Relaxed structures from a DFT study of As on Si's site at the C core of the Lomer edge dislocation in SiC (F-43m)

They can include metastable forms and reference structures, such as a clean host or a free molecule. Learned potentials proposed many of the starting structures, and made any amorphous part.

The defect in the dipole's cell (AsC280Si279, charge +1), relaxed in r2SCAN:
560
Lattice="15.3561 -15.482 -1.5404 15.3562 15.482 1.5401 0 0 12.3218" pbc="T T T"
Si 15.313 -13.821 0
C 13.915 -12.653 0
C 16.968 -12.725 0
Si 15.747 -9.398 0
Si 18.828 -9.444 0
Si 12.738 -9.32 0
Si 9.73 -9.207 0
C 20.433 -8.354 0
C 14.277 -8.265 0
C 17.314 -8.305 0
C 8.188 -8.195 0
C 11.271 -8.207 0
Si 6.649 -5.161 0
Si 9.725 -5.162 0
Si 12.733 -5.074 0
Si 15.73 -4.992 0
Si 18.822 -4.953 0
Si 21.971 -4.884 0
Si 25.125 -4.881 0
C 8.187 -4.176 0
C 5.178 -4.059 0
C 11.197 -4.059 0
C 14.164 -3.906 0
C 17.214 -3.861 0
C 20.342 -3.793 -0.001
C 26.749 -3.791 0
C 23.547 -3.695 0
Si 7.035 -1.04 0
Si 9.333 -1.041 0
Si 4.174 -0.678 0
Si 12.186 -0.68 -0.001
Si 1.124 -0.583 0
Si 15.221 -0.603 -0.007
Si 18.383 -0.538 -0.003
Si 28.733 -0.515 0
Si 21.565 -0.373 -0.001
Si 25.54 -0.365 0
C 15.066 -14.907 1.54
Si 14.074 -11.565 1.54
Si 17.122 -11.633 1.54
C 18.76 -10.561 1.54
C 15.664 -10.49 1.54
C 12.678 -10.374 1.54
Si 8.188 -7.183 1.54
Si 11.272 -7.187 1.54
Si 14.287 -7.198 1.54
Si 17.325 -7.195 1.54
Si 20.436 -7.207 1.54
Si 23.545 -7.209 1.54
C 6.641 -6.176 1.54
C 9.735 -6.176 1.54
C 12.778 -6.118 1.54
C 15.788 -6.082 1.54
C 18.868 -6.076 1.54
C 21.99 -6.037 1.54
Si 8.186 -3.174 1.54
Si 5.25 -3.016 1.54
Si 11.121 -3.018 1.54
Si 14.034 -2.826 1.54
Si 17.095 -2.766 1.54
Si 20.268 -2.677 1.54
Si 26.834 -2.667 1.54
Si 23.554 -2.542 1.54
C 6.771 -2.048 1.54
C 9.603 -2.048 1.54
C 3.929 -1.759 1.54
C 12.443 -1.757 1.54
C 15.46 -1.667 1.54
C 18.561 -1.618 1.54
C 28.528 -1.612 1.54
C 21.776 -1.484 1.54
C 25.317 -1.481 1.54
Si 6.229 1.432 1.54
Si 10.124 1.435 1.54
Si 3.045 1.596 1.54
Si 13.284 1.588 1.54
As 16.393 1.663 1.54
Si 19.469 1.741 1.54
Si 27.649 1.758 1.54
Si 22.261 2.084 1.54
Si 24.835 2.086 1.54
C 8.192 2.408 1.54
C 4.779 2.655 1.54
C 11.588 2.656 1.54
C 14.704 2.787 1.54
C 17.838 2.845 1.54
C 20.7 3.049 1.54
C 26.387 3.048 1.54
C 23.543 3.322 1.54
Si 6.622 5.943 1.54
Si 9.752 5.946 1.54
Si 12.9 6.046 1.54
Si 15.982 6.092 1.54
Si 18.995 6.168 1.54
Si 22.004 6.276 1.54
C 8.189 7.11 1.54
C 11.299 7.129 1.54
C 14.417 7.178 1.54
C 17.454 7.217 1.54
C 20.461 7.275 1.54
Si 18.996 10.412 1.54
Si 12.912 10.535 1.54
Si 16 10.495 1.54
C 14.516 11.622 1.54
C 17.567 11.575 1.54
Si 15.313 -13.821 3.081
C 13.915 -12.653 3.08
C 16.968 -12.725 3.08
Si 15.747 -9.398 3.08
Si 18.828 -9.444 3.08
Si 12.738 -9.32 3.081
Si 9.73 -9.207 3.081
C 20.433 -8.354 3.08
C 14.277 -8.265 3.081
C 17.314 -8.305 3.08
C 8.188 -8.195 3.081
C 11.271 -8.207 3.081
Si 6.649 -5.161 3.081
Si 9.725 -5.162 3.081
Si 12.733 -5.074 3.081
Si 15.73 -4.992 3.081
Si 18.822 -4.953 3.081
Si 21.971 -4.884 3.081
Si 25.125 -4.881 3.081
C 8.187 -4.176 3.081
C 5.178 -4.059 3.081
C 11.197 -4.059 3.081
C 14.164 -3.906 3.081
C 17.214 -3.861 3.08
C 20.342 -3.793 3.081
C 26.749 -3.791 3.08
C 23.547 -3.694 3.081
Si 7.035 -1.04 3.081
Si 9.333 -1.041 3.081
Si 4.174 -0.678 3.081
Si 12.186 -0.68 3.082
Si 1.124 -0.583 3.081
Si 15.221 -0.603 3.088
Si 18.383 -0.538 3.083
Si 28.733 -0.516 3.08
Si 21.565 -0.373 3.082
Si 25.54 -0.365 3.081
C 5.895 0.376 3.081
C 10.474 0.378 3.08
C 2.797 0.514 3.081
C 13.57 0.517 3.08
C 16.653 0.555 3.117
C 19.762 0.67 3.082
C 27.326 0.672 3.08
C 22.727 1.067 3.081
C 24.364 1.068 3.08
Si 8.186 3.576 3.081
Si 4.906 3.76 3.081
Si 11.46 3.763 3.084
Si 14.594 3.874 3.106
Si 17.658 3.938 3.104
Si 20.613 4.101 3.083
Si 26.48 4.1 3.081
Si 23.546 4.288 3.081
C 6.597 4.781 3.08
C 9.779 4.784 3.081
C 12.966 4.924 3.082
C 16.065 4.993 3.081
C 19.056 5.109 3.079
C 22.014 5.269 3.08
C 25.074 5.269 3.08
Si 11.297 8.28 3.081
Si 14.406 8.293 3.081
Si 17.444 8.29 3.081
Si 20.46 8.297 3.081
C 9.744 9.445 3.081
C 12.865 9.407 3.08
C 15.943 9.4 3.081
C 18.954 9.364 3.08
Si 14.636 12.724 3.081
Si 17.69 12.661 3.08
C 16.266 13.811 3.08
C 15.066 -14.907 4.621
Si 14.074 -11.565 4.621
Si 17.122 -11.633 4.621
C 18.76 -10.561 4.621
C 15.664 -10.49 4.621
C 12.678 -10.374 4.621
Si 8.188 -7.183 4.621
Si 11.272 -7.187 4.621
Si 14.287 -7.198 4.621
Si 17.325 -7.195 4.621
Si 20.436 -7.206 4.621
Si 23.545 -7.209 4.621
C 6.641 -6.176 4.621
C 9.735 -6.176 4.621
C 12.778 -6.118 4.621
C 15.788 -6.082 4.621
C 18.868 -6.075 4.621
C 21.99 -6.037 4.621
Si 8.186 -3.174 4.621
Si 5.25 -3.016 4.621
Si 11.122 -3.018 4.621
Si 14.035 -2.826 4.623
Si 17.095 -2.765 4.622
Si 20.264 -2.673 4.622
Si 26.834 -2.666 4.621
Si 23.552 -2.54 4.621
C 6.771 -2.048 4.621
C 9.603 -2.048 4.621
C 3.929 -1.759 4.621
C 12.444 -1.757 4.621
C 15.462 -1.671 4.624
C 18.558 -1.615 4.624
C 28.528 -1.612 4.621
C 21.774 -1.483 4.622
C 25.317 -1.481 4.621
Si 6.23 1.433 4.621
Si 10.132 1.436 4.622
Si 3.046 1.597 4.621
Si 13.315 1.599 4.625
Si 16.406 1.677 4.65
Si 19.442 1.757 4.625
Si 27.649 1.758 4.621
Si 22.257 2.084 4.622
Si 24.834 2.085 4.621
C 8.191 2.408 4.621
C 4.779 2.655 4.621
C 11.593 2.655 4.621
C 14.756 2.758 4.623
C 17.812 2.83 4.622
C 20.7 3.046 4.621
C 26.387 3.048 4.621
C 23.543 3.321 4.621
Si 6.622 5.944 4.621
Si 9.752 5.946 4.622
Si 12.899 6.046 4.625
Si 15.983 6.093 4.626
Si 18.996 6.168 4.624
Si 22.004 6.275 4.621
C 8.188 7.11 4.621
C 11.299 7.13 4.621
C 14.417 7.178 4.621
C 17.455 7.218 4.621
C 20.462 7.275 4.621
Si 18.996 10.412 4.621
Si 12.912 10.535 4.621
Si 16 10.495 4.621
C 14.516 11.622 4.621
C 17.567 11.575 4.621
Si 15.313 -13.821 6.161
C 13.915 -12.653 6.161
C 16.968 -12.725 6.161
Si 15.747 -9.398 6.161
Si 18.828 -9.444 6.161
Si 12.738 -9.32 6.161
Si 9.73 -9.208 6.161
C 20.433 -8.354 6.161
C 14.277 -8.265 6.161
C 17.314 -8.305 6.161
C 8.188 -8.195 6.161
C 11.271 -8.207 6.161
Si 6.649 -5.161 6.161
Si 9.725 -5.162 6.161
Si 12.733 -5.074 6.161
Si 15.731 -4.991 6.161
Si 18.822 -4.951 6.161
Si 21.97 -4.882 6.161
Si 25.124 -4.88 6.161
C 8.187 -4.176 6.161
C 5.178 -4.059 6.161
C 11.197 -4.058 6.161
C 14.163 -3.906 6.162
C 17.214 -3.86 6.161
C 20.34 -3.792 6.162
C 26.749 -3.791 6.161
C 23.546 -3.694 6.161
Si 7.035 -1.039 6.161
Si 9.335 -1.04 6.161
Si 4.175 -0.678 6.161
Si 12.191 -0.677 6.162
Si 1.124 -0.583 6.161
Si 15.242 -0.584 6.164
Si 18.357 -0.517 6.164
Si 28.733 -0.515 6.161
Si 21.555 -0.367 6.162
Si 25.539 -0.365 6.161
C 5.895 0.376 6.161
C 10.475 0.378 6.161
C 2.797 0.514 6.161
C 13.572 0.516 6.161
C 16.66 0.574 6.163
C 19.759 0.672 6.161
C 27.326 0.672 6.161
C 22.726 1.067 6.161
C 24.363 1.068 6.161
Si 8.187 3.576 6.161
Si 4.906 3.76 6.161
Si 11.463 3.763 6.162
Si 14.602 3.857 6.167
Si 17.657 3.924 6.166
Si 20.611 4.1 6.162
Si 26.479 4.1 6.161
Si 23.545 4.287 6.161
C 6.597 4.782 6.161
C 9.779 4.783 6.161
C 12.969 4.922 6.162
C 16.065 4.993 6.162
C 19.054 5.108 6.161
C 22.013 5.269 6.161
C 25.074 5.269 6.161
Si 11.296 8.28 6.162
Si 14.406 8.293 6.162
Si 17.445 8.289 6.162
Si 20.46 8.297 6.161
C 9.744 9.446 6.161
C 12.864 9.408 6.161
C 15.943 9.4 6.161
C 18.954 9.364 6.161
Si 14.635 12.724 6.161
Si 17.69 12.661 6.161
C 16.266 13.811 6.161
C 15.066 -14.907 7.701
Si 14.074 -11.565 7.701
Si 17.122 -11.633 7.701
C 18.76 -10.561 7.701
C 15.664 -10.49 7.701
C 12.678 -10.374 7.701
Si 8.188 -7.183 7.701
Si 11.272 -7.187 7.701
Si 14.287 -7.198 7.701
Si 17.325 -7.195 7.701
Si 20.436 -7.206 7.701
Si 23.545 -7.209 7.701
C 6.641 -6.176 7.701
C 9.735 -6.176 7.701
C 12.778 -6.118 7.701
C 15.788 -6.082 7.701
C 18.867 -6.075 7.701
C 21.989 -6.037 7.701
Si 8.186 -3.174 7.701
Si 5.25 -3.016 7.701
Si 11.122 -3.017 7.701
Si 14.037 -2.823 7.701
Si 17.095 -2.761 7.701
Si 20.259 -2.669 7.701
Si 26.833 -2.666 7.701
Si 23.55 -2.539 7.701
C 6.771 -2.048 7.701
C 9.603 -2.048 7.701
C 3.929 -1.759 7.701
C 12.443 -1.757 7.701
C 15.461 -1.67 7.701
C 18.557 -1.612 7.701
C 28.528 -1.612 7.701
C 21.772 -1.482 7.701
C 25.316 -1.481 7.701
Si 6.23 1.433 7.701
Si 10.134 1.436 7.701
Si 3.046 1.597 7.701
Si 13.32 1.599 7.701
Si 16.413 1.665 7.701
Si 19.439 1.758 7.701
Si 27.649 1.758 7.701
Si 22.257 2.085 7.701
Si 24.834 2.085 7.701
C 8.19 2.408 7.701
C 4.779 2.655 7.701
C 11.593 2.655 7.701
C 14.759 2.757 7.701
C 17.813 2.829 7.701
C 20.7 3.047 7.701
C 26.386 3.048 7.701
C 23.543 3.321 7.701
Si 6.622 5.944 7.701
Si 9.752 5.946 7.701
Si 12.901 6.044 7.701
Si 15.983 6.091 7.701
Si 18.995 6.166 7.701
Si 22.004 6.275 7.701
C 8.188 7.11 7.701
C 11.299 7.13 7.701
C 14.417 7.178 7.701
C 17.455 7.218 7.701
C 20.461 7.275 7.701
Si 18.997 10.412 7.701
Si 12.912 10.535 7.701
Si 16 10.495 7.701
C 14.516 11.622 7.701
C 17.567 11.575 7.701
Si 15.313 -13.821 9.241
C 13.915 -12.653 9.241
C 16.968 -12.725 9.241
Si 15.747 -9.398 9.241
Si 18.828 -9.444 9.241
Si 12.738 -9.32 9.241
Si 9.73 -9.207 9.241
C 20.433 -8.354 9.241
C 14.277 -8.265 9.241
C 17.314 -8.305 9.241
C 8.188 -8.195 9.241
C 11.271 -8.207 9.241
Si 6.649 -5.161 9.241
Si 9.725 -5.162 9.241
Si 12.733 -5.074 9.241
Si 15.731 -4.991 9.241
Si 18.822 -4.951 9.241
Si 21.97 -4.882 9.241
Si 25.124 -4.88 9.241
C 8.187 -4.176 9.241
C 5.178 -4.059 9.242
C 11.197 -4.058 9.241
C 14.164 -3.906 9.241
C 17.214 -3.86 9.241
C 20.34 -3.792 9.241
C 26.749 -3.791 9.241
C 23.546 -3.694 9.241
Si 7.035 -1.039 9.241
Si 9.335 -1.04 9.241
Si 4.175 -0.678 9.241
Si 12.191 -0.677 9.24
Si 1.124 -0.583 9.242
Si 15.242 -0.584 9.238
Si 18.357 -0.517 9.239
Si 28.733 -0.515 9.241
Si 21.555 -0.367 9.24
Si 25.539 -0.365 9.241
C 5.895 0.376 9.241
C 10.475 0.378 9.241
C 2.797 0.514 9.242
C 13.573 0.516 9.241
C 16.66 0.574 9.24
C 19.759 0.672 9.241
C 27.326 0.672 9.241
C 22.726 1.067 9.241
C 24.362 1.068 9.241
Si 8.187 3.577 9.241
Si 4.906 3.76 9.241
Si 11.463 3.763 9.24
Si 14.602 3.857 9.235
Si 17.657 3.924 9.236
Si 20.611 4.1 9.24
Si 26.479 4.1 9.241
Si 23.545 4.287 9.241
C 6.597 4.782 9.242
C 9.779 4.783 9.241
C 12.969 4.922 9.241
C 16.065 4.993 9.241
C 19.054 5.108 9.241
C 22.013 5.269 9.241
C 25.074 5.269 9.241
Si 11.296 8.28 9.241
Si 14.406 8.293 9.24
Si 17.445 8.289 9.241
Si 20.46 8.297 9.241
C 9.744 9.446 9.241
C 12.864 9.408 9.241
C 15.943 9.4 9.241
C 18.954 9.364 9.241
Si 14.635 12.724 9.241
Si 17.69 12.661 9.241
C 16.266 13.811 9.241
C 15.066 -14.907 10.782
Si 14.074 -11.565 10.782
Si 17.122 -11.633 10.782
C 18.76 -10.561 10.782
C 15.664 -10.49 10.782
C 12.678 -10.374 10.782
Si 8.188 -7.183 10.782
Si 11.272 -7.187 10.782
Si 14.287 -7.198 10.782
Si 17.325 -7.195 10.781
Si 20.436 -7.206 10.781
Si 23.545 -7.209 10.781
C 6.641 -6.176 10.782
C 9.735 -6.176 10.782
C 12.778 -6.118 10.782
C 15.788 -6.082 10.781
C 18.868 -6.075 10.781
C 21.99 -6.037 10.781
Si 8.186 -3.174 10.782
Si 5.25 -3.016 10.782
Si 11.122 -3.018 10.781
Si 14.035 -2.826 10.779
Si 17.095 -2.765 10.781
Si 20.264 -2.673 10.78
Si 26.834 -2.666 10.781
Si 23.552 -2.54 10.781
C 6.771 -2.048 10.782
C 9.603 -2.048 10.782
C 3.929 -1.759 10.782
C 12.444 -1.757 10.781
C 15.462 -1.671 10.779
C 18.558 -1.615 10.779
C 28.528 -1.612 10.782
C 21.774 -1.483 10.781
C 25.317 -1.481 10.782
Si 6.23 1.433 10.781
Si 10.132 1.436 10.781
Si 3.046 1.597 10.782
Si 13.315 1.599 10.777
Si 16.406 1.677 10.753
Si 19.442 1.757 10.777
Si 27.649 1.758 10.781
Si 22.257 2.084 10.78
Si 24.834 2.085 10.781
C 8.191 2.408 10.782
C 4.779 2.655 10.782
C 11.593 2.655 10.781
C 14.756 2.758 10.779
C 17.812 2.83 10.781
C 20.7 3.046 10.782
C 26.387 3.048 10.781
C 23.543 3.321 10.782
Si 6.622 5.944 10.781
Si 9.752 5.946 10.781
Si 12.899 6.046 10.777
Si 15.983 6.093 10.776
Si 18.996 6.167 10.779
Si 22.004 6.275 10.781
C 8.188 7.11 10.782
C 11.299 7.13 10.781
C 14.417 7.178 10.781
C 17.455 7.218 10.782
C 20.462 7.275 10.782
Si 18.996 10.412 10.782
Si 12.912 10.535 10.782
Si 16 10.495 10.781
C 14.516 11.622 10.782
C 17.567 11.575 10.782
C 5.895 0.376 12.322
C 10.474 0.378 12.322
C 2.797 0.514 12.322
C 13.57 0.517 12.323
C 16.653 0.555 12.285
C 19.762 0.67 12.32
C 27.326 0.672 12.322
C 22.727 1.067 12.321
C 24.364 1.068 12.322
Si 8.186 3.576 12.321
Si 4.906 3.76 12.322
Si 11.46 3.763 12.319
Si 14.594 3.874 12.296
Si 17.658 3.938 12.299
Si 20.613 4.101 12.319
Si 26.48 4.1 12.321
Si 23.546 4.288 12.321
C 6.597 4.781 12.322
C 9.779 4.784 12.322
C 12.966 4.924 12.321
C 16.065 4.993 12.321
C 19.056 5.109 12.323
C 22.014 5.269 12.322
C 25.074 5.269 12.322
Si 11.297 8.28 12.321
Si 14.406 8.293 12.321
Si 17.444 8.289 12.321
Si 20.46 8.297 12.322
C 9.744 9.446 12.322
C 12.864 9.407 12.322
C 15.943 9.4 12.322
C 18.954 9.364 12.322
Si 14.635 12.724 12.322
Si 17.69 12.661 12.322
C 16.266 13.811 12.322
